Within mTASK, MgZrAl in P-62m is found to have an electronic DOS in a window of about ±0.2 eV centered on the Fermi energy of 0.437 states/eV per atom.
Within DFT-r2SCAN, the neutral point defect V_{Au} in La2AuSb4 in P-4m2 (28-atom host supercell) is found to have an electronic DOS in a window of about ±0.4 eV centered on the Fermi energy of 0.437 states/eV per atom.
FeRhCu2 in I-4m2 was studied in DFT-r2SCAN, where its electronic DOS in a window of about ±0.4 eV centered on the Fermi energy equals 0.491 states/eV per atom, its spin polarization ratio near the Fermi energy equals -36.69 % and its max. atomic spin moment ms equals 3.301 Bohr magnetons.
Within HSE12s, LaYRh4Si4 in P4/mmm is found to have an electronic DOS in a window of about ±0.4 eV centered on the Fermi energy of 0.325 states/eV per atom.
The neutral point defect Ca_{Ir} in Ca2TiIr3 in P6_3/mmc (relative to the pure elements, supercell of 36 atoms) was studied in mBEEF (remark: doubtful: it includes the strain energy of another functional's geometry), where its energy of formation equals 2.82 eV.
Within PBEsol+DMFT, the point defect Zn_{In} in Cu2InMnSe4 in I-42m (1/4 substitution) is found to have a largest paramagnetic-state d-shell local moment at long times of 4.191 Bohr magnetons and a largest instantaneous d-electron local moment of 4.274 Bohr magnetons.
BaRh2Zn2 in I4/mmm was studied in optB88-vdW, where its electronic DOS in a window of about ±0.4 eV centered on the Fermi energy equals 0.531 states/eV per atom.
A (110)-cut slab of Al2SbBi (ca. 9 Å thick) was studied in DFT-r2SCAN, where its ionisation energy equals 4.79 eV.